Calculated properties

With WC, we obtain for the (110) surface of BaHfSe3 in Cmcm (10.0 Å film) a conduction band minimum below the vacuum level of 3.76 eV.
With PET-OMat-S (machine-learned potential), we obtain for the (100) surface plane of Co1 Rh1 Ta1 Zn1 in I-4m2, #119 (8.0 Å slab) a surface energy of 2.18 J m-2.